First-principles data

sX-LDA gives a neutral Ga vacancy (next to 1 In and 3 Te) in a sheet of In3Ga3STe5 (60-atom cell) (remark: doubtful) an electron affinity (EA) of 5.23 eV. HSE12s predicts that a slab cut parallel to the (11-20) plane of Sc4Pt2CuZn (roughly 9 Å in thickness, a {110} face of the cubic parent, outermost copper substituted with iron) has a calculated band gap Eg of 0.00 eV. HSE06 hybrid DFT gives the neutral point defect V(Ca) (next to 6 Cu and 6 P) in Ca3Cu2Zn2P4 (space group P-3m1, trigonal) (pure-element reservoirs, 33-atom supercell) (remark: doubtful: it includes the strain energy of another functional's geometry) an E_form of 4.03 eV. DFT (PBEsol) predicts that the point defect N(C) in YRu2Zn2C (space group P4/mmm, tetragonal) (site fraction 1/4) has an energy of substitution of -0.60 eV. r2SCAN+rVV10 predicts that the neutral point defect V(O) (site 2 of 2) in Sc2PbZrO6 (space group R3, rhombohedral) (pure-element reservoirs, 30-atom supercell) has an E_form of 5.97 eV. DFT (PBEsol) predicts that the (10-10) face of V3Cr3Ge2 (space group R32, rhombohedral) (5.6 Å thick film) (remark: doubtful) has a mean NN distance of 2.336 angstrom, a film thickness measured between the outermost atomic centers of 4.461 angstrom and a separation of the closest pair of atoms of 2.127 angstrom. DFT (PBEsol) gives NbW4CN4 (space group P3m1, trigonal) an elastic stiffness constant C33 of 762.0 GPa, an elastic stiffness constant C44 of 148.3 GPa and a Poisson's ratio (Voigt–Reuss–Hill average) of 0.284. HSE06 hybrid DFT gives the point defect Sn(In) (site 2 of 2) in La9In3N2 (space group P-3m1, trigonal) (site fraction 1/6) (remark: doubtful: it includes the strain energy of another functional's geometry) an energy of substitution of -0.54 eV. r2SCAN+D3(BJ)-ATM predicts that a two-dimensional crystal of TaMo2S6 (space group Cm, monoclinic) (2 ML) has a vacuum work function of 6.00 eV. HSE06 hybrid DFT predicts that the (10-10) surface of LaCuIn (space group P-62m) (12.9 Å film) has a calculated band gap Eg of 0.00 eV. PET-OMat-S (machine-learned potential) gives the point defect Sb(Ta) in TaSn3S7Se (space group P3m1, trigonal) (site fraction 1/4) (remark: doubtful: it includes the strain energy of another functional's geometry) an energy of substitution of 1.60 eV. HSE06 hybrid DFT gives the (110) surface of Zr3Mn2Au (space group P4/mmm) (4.5 Å film) (remark: doubtful) a D(E) averaged from about 0.2 eV below to about 0.2 eV above EF of 0.583 states/eV per atom. N12 gives the point defect W(Ta) (next to 12 Pd) in Ta3Pd7Au2 (space group I4/mmm, tetragonal) (site fraction 1/6) a D(E) averaged from about 0.4 eV below to about 0.4 eV above EF of 0.575 states/eV per atom. DFT (PBEsol) predicts that Zn substituting for Fe (site 3 of 4) in Fe7Co5Pd2 (space group P4/mmm) (14.3% Zn) has a D(E) averaged from about 0.4 eV below to about 0.4 eV above EF of 0.758 states/eV per atom, a spin polarisation of the electronic states near the Fermi level of -57.41 %, a net spin magnetic moment per cell of 25.21 μB and a maximum site-projected spin moment of 2.886 μB. TM gives a neutral As vacancy (site 4 of 6) in NbMo3As6 (space group Cm) (30-atom cell) a D(E) averaged from about 0.4 eV below to about 0.4 eV above EF of 0.481 states/eV per atom. r2SCAN+SOC gives the neutral point defect C(i) in ZrPd2P2 (space group P-3m1, trigonal) (pure-element reservoirs, 30-atom supercell) an E_form of 2.80 eV.